Calculations on Li₂SnO₃ in Cmc2₁, #36 with PBEsol yield a bulk modulus B0 of 61 GPa.
Calculations on CaMgSe₂ in R3̄m, #166 with PBEsol yield a harmonic mean of the directional hole effective masses of 0.383 m0, a G_Hill of 36.01 GPa, an E_Hill of 89.58 GPa, an elastic modulus C11 of 103.8 GPa and an elastic modulus C12 of 34.20 GPa.
With CHGNet 0.3.0 (machine-learned potential), we obtain for Mg₂EuAs₂ in P3̄m1, #164 (-1.5% biaxial strain parallel to (0001), zero out-of-plane strain) a lowest optical phonon frequency at Γ (imaginary shown as negative) of 82.46 cm^-1.
With r2SCAN, we obtain for Ba2CaMg6Sb6 in P-31m a density of 4.209 g/cm3, a mean nearest-neighbour distance of 2.982 Å, a lattice parameter a of 8.231 Å, a cell parameter along the c axis of 8.011 Å, a Ca–neighbour distance averaged over the 6 closest atoms of 3.416 Å and a Ba–neighbour distance averaged over the 6 closest atoms of 3.479 Å.